Calculated properties

PBEsol on rescaled r²SCAN geometries gives Cl bound to the Si vacancy in nickel monosilicide (Pnma, no. 62) (Cl uptake from HCl with H₂ evolution, at a site bordered by 6 Ni, counting the cost of creating the vacancy by moving one Si to its elemental phase) (remark: not checked against measurements) a heat of solution without zero-point correction of 3.51 eV and a solution energy including r2SCAN zero-point energy of 3.51 eV.
optB86b-vdW on r²SCAN geometries predicts that a Cu atom occupying a Ti lattice site (Cu_Ti) in pentatitanium trisilicide (P6₃/mcm, no. 193) (lowest-energy inequivalent site) (remark: not checked against measurements) has a solution energy of Cu relative to bulk Cu and bulk Ti of 1.68 eV.
RPBE on rescaled r²SCAN geometries gives an O interstitial defect (Oᵢ) in nickel monoaluminide (Pm-3m, no. 221) (lowest-energy site, O referenced to gas-phase O₂) (remark: not checked against measurements) a heat of solution without zero-point correction of -0.25 eV and a solution energy including r2SCAN zero-point energy of -0.20 eV.
r²SCAN on r²SCAN+rVV10 geometries predicts that one H2 molecule in methylated silica glass (SiCOH) with three Si atoms per methyl group (simulation cell Si₃₀C₁₀O₅₅H₃₀) (at the minimum-energy site of one simulation cell, centre 2.77 Å from the closest atom of the guest-free glass, closest contact H···H = 2.82 Å) (remark: not checked against measurements; the glass is a bond-switching model) has a solution energy E_sol (gas-phase reference, negative = bound) of -0.04 eV.
r²SCAN+rVV10 on r²SCAN geometries gives an Al atom dissolved interstitially in amorphous AlN (q = 0, average of the lowest-energy sites of the cells) (remark: not checked against measurements; a learned potential made the glass; charge or spin leaves the guest in some cells; an electronic state is unsure) a solution energy referenced to bulk Al of 0.87 eV and an E_sol (ref. free Al atom) of -2.87 eV.
optB86b-vdW on r²SCAN geometries gives a Ru atom occupying a Ti lattice site (Ru_Ti) in titanium trialuminide (I4/mmm, no. 139) (chemical potentials bounded by the elemental phases or spontaneous vacancy formation, competing compounds not considered) (remark: not checked against measurements) an E_sol(Ru), Ti-rich, μ_Ru = E_bulk(Ru) of 0.14 eV and an E_sol(Ru), Al-rich, μ_Ru = E_bulk(Ru) of -1.47 eV.
rev-vdW-DF2 on r²SCAN+rVV10 geometries predicts that one Kr atom in amorphous SiBCN with 8 at.% H (Si₂₈B₂₄N₅₄C₈H₁₀ model) (min.-energy site, 1 cell, d(center–nearest atom) = 2.6 Å in pristine glass, min. contact d(Kr···H) = 2.64 Å) (remark: not checked against measurements; the glass is a bond-switching model) has a solution energy E_sol (gas-phase reference, negative = bound) of 0.04 eV.
r2SCAN predicts that an Mo atom dissolved interstitially in amorphous Si₂N₂O (charge +3, Fermi level at the gap centre, ⟨lowest-energy site⟩ averaged over the simulation cells) (remark: not checked against measurements; a learned potential made the glass; the guest binds to a flaw of the glass in some cells) has a solution energy referenced to bulk Mo of 6.54 eV and an E_sol (ref. free Mo atom) of 0.92 eV.
r2SCAN gives a Zn atom occupying a Ti lattice site (Zn_Ti) in titanium(IV) carbide (Fm-3m, no. 225) (remark: not checked against measurements) a solution energy of Zn relative to bulk Zn and bulk Ti of 6.42 eV.
RPBE on r²SCAN geometries predicts that a Si atom occupying a B lattice site (Si_B) in titanium diboride (P6/mmm, no. 191) (chemical potentials bounded by the elemental phases or spontaneous vacancy formation, competing compounds not considered) (remark: not checked against measurements; may not be converged with the cell's size) has an E_sol(Si), Ti-rich, μ_Si = E_bulk(Si) of 1.46 eV and an E_sol(Si), B-rich, μ_Si = E_bulk(Si) of 3.02 eV.
r²SCAN on r²SCAN+rVV10 geometries predicts that one H2O molecule in CH₂-bridged OSG (SiCOH) with CH₂ at 25% of the bridging sites (modeled as Si₃₂C₁₆O₄₈H₃₂) (min.-energy site, 1 cell, d(center–nearest atom) = 2.35 Å in pristine glass, min. contact d(H···O) = 2.20 Å) (remark: not checked against measurements; the glass is a bond-switching model) has a solution energy E_sol (gas-phase reference, negative = bound) of -0.43 eV.
RPBE on rescaled r²SCAN geometries gives an O interstitial defect (Oᵢ) in scandium trialuminide (Pm-3m, no. 221) (energetically preferred site, O with 3 Al and 1 Sc neighbors, referenced to O₂ gas) (remark: not checked against measurements) a heat of solution without zero-point correction of -2.50 eV and a solution energy including r2SCAN zero-point energy of -2.46 eV.
RPBE on r²SCAN geometries gives a Pd interstitial defect (Pdᵢ) in titanium disilicide (Fddd, no. 70) (remark: not checked against measurements) a solution energy of Pd relative to bulk Pd of 1.98 eV.
DD-PBE0 on r²SCAN geometries predicts that an Ir atom dissolved interstitially in amorphous HfO₂ (charge -1, Fermi level at the gap centre, ⟨lowest-energy site⟩ averaged over the simulation cells) (remark: not checked against measurements; a learned potential made the glass; the glass settled further in some cells) has an E_sol (ref. free Ir atom) of -2.32 eV.
r2SCAN predicts that an Cu atom dissolved interstitially in amorphous Sc₂O₃ (charge -1, Fermi level at the gap centre, ⟨lowest-energy site⟩ averaged over the simulation cells) (remark: not checked against measurements; a learned potential made the glass) has a solution energy referenced to bulk Cu of 3.42 eV and an E_sol (ref. free Cu atom) of -0.48 eV.
rev-vdW-DF2 on r²SCAN+rVV10 geometries predicts that one Cl2 molecule in a-SiCN:H (39 at.% H, Si₃₆N₂₂C₂₈H₅₄) (min.-energy site, 1 cell, d(center–nearest atom) = 1.72 Å in pristine glass, min. contact d(Cl···N) = 2.32 Å) (remark: not checked against measurements; the glass is a bond-switching model; for the intact gas, which may also react with the glass) has a solution energy E_sol (gas-phase reference, negative = bound) of -0.52 eV.
r2SCAN predicts that a Li atom occupying a Zr lattice site (Li_Zr) in zirconium(III) nitride (Fm-3m, no. 225) (remark: not checked against measurements) has a solution energy of Li relative to bulk Li and bulk Zr of 1.02 eV.
r²SCAN+rVV10 gives one Ar atom in HfSiO₄ glass (min.-energy site, 1 cell, d(center–nearest atom) = 3.01 Å in pristine glass, min. contact d(Ar···O) = 3.07 Å) (remark: not checked against measurements; a learned potential made the glass) a solution energy E_sol (gas-phase reference, negative = bound) of -0.25 eV and a ZPE term in the dissolution energy of 0.02 eV.
PBEsol on rescaled r²SCAN geometries predicts that F bound to the Si vacancy in dinickel silicide (Pnma, no. 62) (F coordinated by 10 Ni, vacancy formation energy included, F referenced to F₂ gas and removed Si to elemental Si) (remark: not checked against measurements) has a heat of solution without zero-point correction of 1.50 eV and a solution energy including r2SCAN zero-point energy of 1.49 eV.
PBEsol on r²SCAN geometries gives an Y atom dissolved interstitially in amorphous TiN (optimized from starting points in the largest free-volume pockets, avg. over sites) (remark: not checked against measurements; a learned potential made the glass; the glass settled further at some sites) a solution energy referenced to bulk Y of -1.51 eV.
r2SCAN predicts that interstitial Pt in CoSi2 (Fm-3m) (remark: not checked against measurements; it pushes an atom of Co off its site) has a solution energy of Pt relative to bulk Pt of -0.58 eV.
PBE0-D3(BJ) on r²SCAN+rVV10 geometries predicts that one Ne atom in F-doped silicon oxide (SiOF) with 7 at.% F (amorphous Si₃₆F₈O₆₈ model) (min.-energy site, 1 cell, d(center–nearest atom) = 3.12 Å in pristine glass, min. contact d(Ne···F) = 3.14 Å) (remark: not checked against measurements; the glass is a bond-switching model) has a solution energy E_sol (gas-phase reference, negative = bound) of -0.08 eV.
PBEsol on r²SCAN geometries predicts that an extra Mo atom in amorphous HfSiO4 (charge 0, mean over cells' lowest sites) (remark: not checked against measurements; a learned potential made the glass; charge or spin leaves the guest in some cells) has a solution energy referenced to bulk Mo of 4.48 eV and an E_sol (ref. free Mo atom) of -2.64 eV.
rev-vdW-DF2 on r²SCAN+rVV10 geometries predicts that one Xe atom in amorphous BN with sp² bonding (min.-energy site, 1 cell, d(center–nearest atom) = 3.12 Å in pristine glass, min. contact d(Xe···B) = 3.16 Å) (remark: not checked against measurements; the glass is a bond-switching model) has a solution energy E_sol (gas-phase reference, negative = bound) of -0.12 eV.